Compound & Space group & Case & Method & Remark & Result \\
\hline
CrSnO4 & I-4m2 & (100) surface, 5.7 Å film & r2SCAN+rVV10 & - & net moment 0.33 μB/atom \\
Rb2GeClI2Br & Immm & - & PET-MAD-S 1.6 (machine-learned potential) & - & elastic Debye temperature 139.6 K \\
Ti2MoC2Si & P3m1 & - & HSE06 & - & density of states within about 0.4 eV of the Fermi level 0.304 states/eV per atom \\
InPd2Hf & P4/mmm & - & HSE06 & - & density of states within about 0.2 eV of the Fermi level 0.353 states/eV per atom; mean Fermi velocity 5.363 10⁵ m/s \\
Nb2ScBa3O9 & P-3m1 & Cs(Ba) defect (site 2 of 2), on 1 of 6 sublattice sites & r²SCAN & - & density of states within about 0.4 eV of the Fermi level 0.169 states/eV per atom \\
Al6CuNi4Rh & Amm2 & neutral Cu(Ni) defect (site 2 of 4), cell size N_atoms = 24 & PBEsol & - & density of states within about 0.4 eV of the Fermi level 0.372 states/eV per atom \\
W2Ta & C2/m & (001) face, 18.2 Å slab & r²SCAN & - & work function 3.78 eV \\
Zn4CdTe5 & Cm & neutral Te(i) defect, supercell size: 30 atoms, reference: pure elements & HSE06 & doubtful: it includes the strain energy of another functional's geometry & defect formation energy 2.46 eV \\
GaCu3Sr4 & Pmm2 & - & PBEsol & - & density of states within about 0.4 eV of the Fermi level 0.662 states/eV per atom \\
AlNb2C MAX phase & - & - & vdW-DF-cx & - & density of states within about 0.4 eV of the Fermi level 0.372 states/eV per atom \\
PdRu3Sc4 & P4/mmm & Cu(Pd) defect, on 1 of 4 sublattice sites & PBEsol & - & substitution energy 1.17 eV \\
Co8RhS8 & I4/mmm & N(S) defect (5-fold site), on 1 of 16 sublattice sites & PBEsol & - & density of states within about 0.4 eV of the Fermi level 0.486 states/eV per atom \\